Calculated properties

r²SCAN+rVV10//rev-vdW-DF2 gives fluorine-assisted abstraction BH<sub>3</sub>* + F* → BH<sub>2</sub>* + HF* on Ru(0001) precovered with 11.8 F per nm² (lateral cell area: 1.02 nm²) (remark: the same calculation in rev-vdW-DF2 missed its lab check on clean surfaces' barriers; only an estimate, as no saddle converged; it binds differently on the clean surface) a TS energy shift, covered minus clean surface, gas-referenced of 2.86 eV. LAK on r²SCAN geometries predicts that an O atom (bonded to 2 In and 2 Zn at 1.92 to 2.24 Å) in amorphous ternary oxide containing indium and zinc in a mole ratio of 1 to 1 (quenched sample no. 5, free of defects) (remark: such values missed their lab check; a learned potential made the glass) has an electric quadrupole coupling constant C_Q of the O-17 nucleus of -1.08 MHz. r²SCAN predicts that a P-for-Al substitution in aluminium nitride (N↑ − N↓ equivalent to 1 μB at q = -1 and 0 μB at q = -2) (remark: one charge is never the lowest (negative U)) has a configuration coordinate displacement ΔQ for the -1/-2 transition of 1.51 amu^½ Å and a maximum atomic displacement between charge states -1 and -2 of 0.21 Å. HSE gives V_O + F near the Si<sub>4</sub>O<sub>5</sub>N<sub>2</sub>/Si(001) interface (0.6 Å into the a-Si<sub>4</sub>O<sub>5</sub>N<sub>2</sub> from interface 1) (remark: one site in one model; not checked against measurements) a reaction energy ΔE for passivation with a reservoir of F<sub>2</sub> molecules (Fermi level in the middle of the silicon band gap, negative when exothermic) of -4.93 eV and a passivation reaction energy ΔE<sub>r</sub> (products minus reactants, HF source, 1/2 H<sub>2</sub> by-product, E<sub>F</sub> at mid-gap of Si) of -2.02 eV. r²SCAN gives an O atom (bonded to 3 Ga; 2.92 Å from the defect) at an O vacancy (charge 0; the missing O was bonded to 3 Ga; nearest metals Ga at 1.5 Å, Ga at 1.6 Å, Ga at 2.1 Å, Ga at 3.2 Å and Ga at 3.4 Å) in a-Ga<sub>2</sub>O<sub>3</sub> (remark: such values missed their lab check; a learned potential made the glass; the sign means little, as η is near 1) an electric quadrupole coupling constant C_Q of the O-17 nucleus of 3.72 MHz and a quadrupolar asymmetry of 0.92. binary-encounter-Bethe (BEB) theory on G0W0 levels//ωB97X-D3(BJ) predicts that gaseous CH2CN (name: cyanomethyl radical) (remark: this method missed its lab check) has a peak total electron-impact ionisation cross-section of 5.87 Å². r²SCAN ΔSCF gives a Ga atom (with a share of the trapped electrons; neighbours O at 1.91, 1.92 and 1.93 Å; nearest metal Ga at 2.47 Å; 2.02 Å from the defect) at an O vacancy (charge 0; the missing O was bonded to 2 Ga and 1 Zn; nearest metals Ga at 0.9 Å, Ga at 2.0 Å, Zn at 2.2 Å, Zn at 2.9 Å and Ga at 3.2 Å) in In-Ga-Zn oxide (amorphous, 2:3:1 metal atomic ratio) (remark: not checked against measurements; a learned potential made the glass; includes a lasting rearrangement of the glass) a Ga 2p core-level shift (CLS) from the mean Ga binding energy in the pristine film of -0.20 eV. transition-state theory on RPBE with PBEsol's prefactor gives a lone Au adatom at a square-microfaceted A step on Pd(111) (remark: the same calculation in r2SCAN+rVV10 missed its lab check on barriers; the slab's magnetism may be an artefact) a k<sub>edge</sub> per path for hopping along the step foot (T = 25 °C) of 5.6e+06 s⁻¹, a k<sub>edge</sub> per path for hopping along the step foot (T = 100 °C) of 7.6e+07 s⁻¹, a k<sub>edge</sub> per path for hopping along the step foot (T = 250 °C) of 1.5e+09 s⁻¹ and a k<sub>edge</sub> per path for hopping along the step foot (T = 400 °C) of 7.6e+09 s⁻¹.